First-principles data

clean anatase TiO₂(101) surface, ordered monolayer of the thiol C10H5F17S (R-SH → RS* + H*, R = 1H,1H,2H,2H-perfluorodecyl, H* on a surface anion), areal density 2.07 nm⁻², 2-molecule supercell
functional: optB88-vdW on rev-vdW-DF2 geometries
remark: this kind of calculation missed its lab check; such changes were mostly too negative; protons moved, so the layer isn't quite the equation's product
work function shift ΔΦ on coating (vacuum-level step, excluding band bending): -0.26 eV

gaseous 1-methoxy-2-methyl-2-propanol (Hmmp), C atom (bonded to 2 H, O and C), isolated molecule
functional: PBEsol ΔSCF on r2SCAN+rVV10 geometries
C 1s ionization potential (IP, relative to vacuum, aligned to one experimental line): 291.93 eV
C 1s XPS peak shift in binding energy, referenced to C with 4 bonded H neighbours in CH₄ vapour: 1.09 eV

the reaction Al(CH3)I* → AlI* + CH3* on Mo(111)
functional: rev-vdW-DF2
Al-C separation at the saddle point for the dissociating bond: 3.60 Å
ν‡ (magnitude of the imaginary frequency, fixed slab): 103 cm^-1
total net Bader charge of the adsorbed species in the TS geometry: -0.27 e
ZPE correction to Ea,fwd: -0.03 eV

hexagonal La2O3 (P-3m1), Ti on La's site
functional: r2SCAN with HSE06 band edges
remark: a further charge may be stable; this method missed its lab check
most positive thermodynamically stable charge state: 1 e

*BH₂ → *BH + *H over Rh(211)
functional: harmonic transition-state theory on r2SCAN+rVV10//rev-vdW-DF2
remark: the same calculation in rev-vdW-DF2 missed its lab check on barriers; the slab's lower magnetic state isn't used
log10 of the rate constant of the forward reaction in s⁻¹ at 200 °C: 12.9
log10 of the rate constant of the forward reaction in s⁻¹ at 300 °C: 12.9
log10 of the rate constant of the forward reaction in s⁻¹ at 400 °C: 13.0
log10(k_rev/s⁻¹) at 300 °C, per site at unit coverages: 7.9

CH₃-terminated α-cristobalite SiO₂(101) (4.9 Si-CH₃/nm²), surface Si atom (bonded to 4 O; 2.8 Å below the surface's top heavy atom; one of 4 alike)
functional: r2SCAN ΔSCF on r2SCAN+rVV10 geometries
remark: its lab check passed, but had no case like this
Si 2p3/2 ionization potential (IP, relative to vacuum, aligned to one experimental line): 107.51 eV

polar orthorhombic (Pca21) ZrO2 with Sr on 3.12% of the cation sites and compensating vacancies on 1.56% of the O sites, (001) film at +3% biaxial strain, one quasi-random Zr31SrO63 cell, single domain, axis 1 the long one and 3 along the polarization as counted from fluorite
functional: r2SCAN+rVV10
remark: not checked against measurements
e33: -2.52 C m⁻²
e31: -3.90 C m⁻²
e32: -2.69 C m⁻²
e15: -0.74 C m⁻²
e24: 0.35 C m⁻²

gaseous Si(CH2SiMe3)(OMe)3, name: trimethoxy(trimethylsilylmethyl)silane
functional: ωB97M-V//ωB97X-D3(BJ)
contribution of carbon 2p atomic orbitals to the molecular orbital that loses an electron on vertical ionization: 54 %
contribution of oxygen 2p atomic orbitals to the molecular orbital that loses an electron on vertical ionization: 27 %
contribution of silicon 3p atomic orbitals to the molecular orbital that loses an electron on vertical ionization: 8 %
contribution of hydrogen 1s atomic orbitals to the molecular orbital that loses an electron on vertical ionization: 6 %
r.m.s. radius of the orbital that loses an electron on vertical ionisation: 2.4 Å

amorphous In-Ga-Zn oxide (In:Ga:Zn = 1:4:1), Ga atom (bonded to 5 O; to 4 O without the defect; 3.86 Å from the defect) at interstitial H (charge +1; as a hydroxyl; nearest metals Ga at 2.3 Å, Zn at 2.5 Å, Ga at 2.5 Å, Ga at 2.5 Å and Zn at 2.8 Å)
functional: LAK on r2SCAN geometries
remark: such values missed their lab check; a learned potential made the glass
nuclear quadrupole coupling constant C_Q of ⁷¹Ga: 10.6 MHz

NF3 adsorbed on Si(100)-(2×1), with one OH and one H on each dimer, and every OH on the same side of the row, coverage 0.85 per nm², intact
functional: r2SCAN+rVV10
remark: not checked against measurements; at best metastable, as a reacted form is lower in r2SCAN+rVV10
adsorption energy E_ads (negative = exothermic): -0.23 eV

a-InGaZnO₄ (low density, 4.75 g/cc), O atom (neighbours Ga at 1.85 Å (which has 4 O), Zn at 1.89 Å (3 O), In at 2.27 Å (4 O); 3.57 Å from the defect) at an O vacancy holding one H (charge 0; as H on metal; the missing O was bonded to 2 In and 1 Ga; nearest metals Ga at 1.7 Å, In at 2.7 Å, Zn at 3.3 Å, Ga at 3.3 Å and In at 3.4 Å)
functional: LAK on r2SCAN geometries
remark: not checked against measurements; a learned potential made the glass
Fermi contact coupling A_iso of ¹⁷O: -71.4 MHz
smallest-magnitude principal component of the oxygen-17 hyperfine interaction: -60.8 MHz
principal ¹⁷O HFCC (middle in magnitude): -61.7 MHz
principal ¹⁷O hyperfine coupling constant of largest magnitude: -91.6 MHz

amorphous In-Ga oxide (In:Ga = 1:1), Ga atom (neighbours O at 1.90, 1.96, 1.99 and 2.17 Å; H at 1.67 Å; nearest metal Ga at 3.05 Å; 1.67 Å from the defect) at an O vacancy holding one H (charge +1; as H on metal; the missing O was bonded to 1 In and 2 Ga; nearest metals Ga at 1.8 Å, Ga at 2.2 Å, In at 2.5 Å, Ga at 2.8 Å and In at 3.6 Å)
functional: r²SCAN
remark: such values missed their lab check; a learned potential made the glass
nuclear quadrupole coupling constant C_Q of ⁷¹Ga: 16.7 MHz
asymmetry parameter of the nuclear quadrupole interaction: 0.83

gaseous AlFI, name: fluoroiodoaluminium
functional: B2GP-PLYP-D3(BJ)//ωB97X-D3(BJ)
remark: not checked against measurements
IP_vert: 8.54 eV
vertical EA: 1.77 eV
adiabatic electron affinity (EA_a): 2.32 eV
VDE (anion): 2.73 eV

aqueous conversion of [Ti(SO3)(OH)2(H2O)2] (distorted octahedral, singlet, ligand bound by 2 O) to [Ti(SO3)(OH)2(H2O)] (trigonal bipyramidal, singlet, ligand bound by 2 O), balanced by liquid water; ligand, in any protonation state: sulfite
functional: ωB97M-V/SMD//B3LYP-D4 with no outer waters
remark: not checked against measurements
standard Gibbs free energy change at 25 °C: 10.4 kJ/mol

gaseous FNO2, name: nitryl fluoride
functional: ωB97M-V//ωB97X-D3(BJ)
F(2p) component of the excess-electron orbital of the anion at a strongly stretched geometry: 56 %
O(2p) component of the excess-electron orbital of the anion at a strongly stretched geometry: 20 %
N(2p) component of the excess-electron orbital of the anion at a strongly stretched geometry: 13 %
N(2s) component of the excess-electron orbital of the anion at a strongly stretched geometry: 8 %
root-mean-square radius of the extra electron's orbital in the much stretched anion: 1.5 Å

Cl substituting for Si at the coincidence interface of Si-terminated CoSi2(111) with Si-terminated 3C-SiC(111), one solute atom per 1.10 nm², matched at 9:13 surface cells, rotated by 13.9°, SiC strained by 1.5% and 1.5%
functional: GGA-PBEsol
remark: the same calculation in r2SCAN missed its lab check; an idealized interface, with no sites tried inside the SiC
Rice-Wang embrittlement energy per solute atom, signed negative for embrittlers and positive for cohesion enhancers, solute ending up on the CoSi₂ fracture surface: -1.76 eV

gaseous InMe2(dmae), name: (2-dimethylaminoethoxo)dimethylindium
functional: PBE0-D3(BJ)//ωB97X-D3(BJ)
remark: not checked against measurements; the ion is at best metastable; a dipole-bound anion wouldn't show in this basis
adiabatic electron affinity (AEA) for forming the rearranged anion: -0.08 eV

a-Ga-Zn-O (cation ratio Ga:Zn = 5:1), Ga atom (neighbours O at 1.79, 1.82, 1.89 and 1.90 Å; nearest metal Ga at 2.89 Å; 4.61 Å from the defect) at an O vacancy holding two H (charge +1; as H2; the missing O was bonded to 3 Ga; nearest metals Ga at 1.7 Å, Ga at 2.6 Å, Ga at 2.8 Å, Ga at 2.9 Å and Ga at 3.4 Å)
functional: HSE06 on r2SCAN geometries
remark: not checked against measurements; a learned potential made the glass; this method's Ga and In couplings were 30 to 70% too small in two measured radicals; the isotropic part lacks core polarization; this form is never the stable one in HSE06
isotropic component of the ⁶⁹Ga hyperfine coupling tensor: 19.1 MHz
⁶⁹Ga principal hyperfine coupling (smallest in magnitude): 18.4 MHz
principal ⁶⁹Ga HFCC (middle in magnitude): 18.7 MHz
principal ⁶⁹Ga hyperfine coupling constant of largest magnitude: 20.3 MHz

splitting of adsorbed SiBrI into adsorbed SiBr and one iodine adatom on the silicon-terminated (210) face of TiSi (axis lengths b < c < a)
functional: rev-vdW-DF2
remark: not checked against measurements
reaction energy for separately adsorbed reactants and products: 0.11 eV

dissociation of an isolated SnBr₃I molecule into SnBr₃ and I⁻ upon capture of a free electron
functional: B2GP-PLYP-D3(BJ)//ωB97X-D3(BJ)
remark: not checked against measurements
thermochemical onset at 0 K: -0.54 eV

a-In-Zn-O (cation ratio In:Zn = 1:3), O atom (neighbours Zn at 1.98 Å (which has 4 O), In at 2.06 Å (5 O), Zn at 2.07 Å (4 O), In at 2.17 Å (5 O); 3.47 Å from the defect) at an O vacancy (charge +2; the missing O was bonded to 1 In and 3 Zn; nearest metals Zn at 1.7 Å, In at 2.0 Å, Zn at 2.6 Å, Zn at 3.1 Å and Zn at 3.2 Å), smeared by 1 eV, energy axis anchored to the peak position measured for ZnO
functional: LAK with a full core hole on r2SCAN geometries
remark: not checked against measurements; a learned potential made the glass
O K-edge σ_abs at peak 1 of 4: 0.87 Mb
absolute height of the 2nd of 4 peaks in the oxygen K-edge absorption spectrum: 0.99 Mb
O K-edge absorption cross section at the 3rd of 4 peaks: 0.44 Mb
maximum cross-section of the 4th of 4 peaks in the O K-edge absorption spectrum: 0.46 Mb

pristine Ir(111), C atom (in C6H18N3Si; bonded to 3 H and N; C-N 1.48 Å; one of 5 alike) of reacted SiH(NMe2)3 (split into C6H18N3Si (on Ir) and H (on Ir)), adsorption density 0.98 nm⁻²
functional: r2SCAN+rVV10
remark: other products may be lower
min. C-H bond distance: 1.08 Å
distance from C to its farthest bonded H neighbor: 1.10 Å
vertical offset Δz from the highest non-H atom of the pre-adsorption surface: 3.0 Å

amorphous multicomponent oxide with In, Ga and Zn cations in a mole ratio of 1:3:6, Ga atom (with a share of the trapped electrons; neighbours O at 1.88, 1.88 and 1.91 Å; nearest metal Ga at 2.53 Å; 1.62 Å from the defect) at an O vacancy (charge 0; the missing O was bonded to 1 In, 2 Ga and 1 Zn; nearest metals Ga at 1.6 Å, Ga at 1.7 Å, Zn at 1.8 Å, In at 2.8 Å and Ga at 3.2 Å)
functional: r²SCAN
remark: such values missed their lab check; a learned potential made the glass
nuclear quadrupole coupling constant C_Q of ⁷¹Ga: -8.9 MHz
asymmetry parameter of the nuclear quadrupole interaction: 0.59

aqueous conversion of [MoO2F2(OH)2]³⁻ (distorted octahedral, doublet) to [MoO3F2]³⁻ (trigonal bipyramidal, doublet), mass-balanced with liquid-phase water
functional: ωB97M-V/SMD//B3LYP-D4 with no outer waters
remark: not checked against measurements
standard Gibbs free energy change at 25 °C: 24.6 kJ/mol

Sn-substituted HfO₂ (monoclinic, P21/c) with a Sn cation fraction of 3.12%, unstressed, disorder represented by a single Hf₃₁SnO₆₄ quasirandom cell
functional: r2SCAN+rVV10
ECN of Sn: 6.6
average bond distance of Sn to its bonded neighbors: 2.113 Å
ECN of Hf: 6.7
average bond distance of Hf to its bonded neighbors: 2.126 Å
ECN of O: 3.4
average bond distance of O to its bonded neighbors: 2.127 Å

Ga₁₂PdY₄ (Im3̄m), after r2SCAN structural relaxation
functional: r2SCAN + Boltzmann transport with a constant mean free path
remark: not checked against measurements
transverse orbital magnetoresistance ratio averaged over three axes for field times mean free path of 100 T nm: 8.7 %
transverse orbital magnetoresistance ratio averaged over three axes for field times mean free path of 1000 T nm: 220 %
longitudinal orbital MR (three-axis average, field × mean free path = 100 T nm): 5.5 %
longitudinal orbital MR (three-axis average, field × mean free path = 1000 T nm): 45 %

Co substituting for Al at the Σ5 (310)[001] symmetric tilt grain boundary in θ-CuAl₂, A = 0.91 nm² per solute
functional: r²SCAN
remark: not checked against measurements; a lower, rearranged form isn't counted
Rice-Wang embrittlement energy per solute atom, signed negative for embrittlers and positive for cohesion enhancers, solute at its lowest-energy site on either fracture surface: 0.46 eV
solute-induced change in work of separation, with the solute at its most stable site on either fracture surface: 0.08 J m-2
FS segregation energy of the solute from a substitutional site in bulk CuAl₂, minimum-energy site on either fracture surface (negative = bound): -0.37 eV

non-crystalline Si₄O₅N₂, reaction Si-N + HF → Si-F + H-N of one molecule with one Si-N bond, at one 1.73 Å bond picked as typical, with the attacked Si bonded to 2 O and 2 N, and the leaving N to 3 Si at angles of 131° and 131° to the bond, in the product
functional: r2SCAN+rVV10
remark: a learned potential made the glass; the attacked bond doesn't fully break
partial charge of the attacked silicon from Bader analysis: 3.23 e
leaving N Bader charge: -2.00 e
QTAIM charge of the molecule's F atom: -0.87 e
QTAIM charge of the transferred H atom: 0.46 e

zinc-blende SiC, hafnium substituting for carbon, charge state 0, off-center Hf resembling a vacancy-interstitial pair, defect density 1e20 cm⁻³
functional: PBEsol (partly with r2SCAN force constants) + T-matrix and Boltzmann transport
remark: the same calculation in r2SCAN missed its lab check; may not be converged in the phonon mesh; from a small supercell, whose images affect the defect strongly
κL (300 K, defect mass perturbation only): 157 W m-1 K-1
lattice thermal conductivity at 300 K with defect scattering from force-constant changes only: 181 W m-1 K-1

Te-doped tetragonal ZrO₂ (P42/nmc) with 12.5% of the cation sites substituted, unstressed, disorder represented by a single Zr₂₈Te₄O₆₄ quasirandom cell
functional: HSE06
remark: not checked against measurements; the tetragonal cell is distorted, and is tetragonal only on average
shortest cell edge in the pseudocubic setting: 5.150 Å
intermediate pseudocubic lattice constant: 5.153 Å
longest pseudocubic lattice constant: 5.292 Å

gaseous SbCl3(NH3), name: amminetrichloroantimony
functional: ωB97X-D3(BJ)
widest Cl–Sb–N angle: 166 deg

bare rutile SnO2(110), etch step CHF3(g) → CF2 (near the surface, with no covalent bond to it) + F (on 1 Sn) + H (on 1 O) (CHF3 breaking its C-F bond), 1.29 nm² cell
functional: RPBE//r2SCAN+rVV10
remark: not checked against measurements; sensitive to the slab's thickness
pre-reaction adsorption energy (negative = favorable): 0.08 eV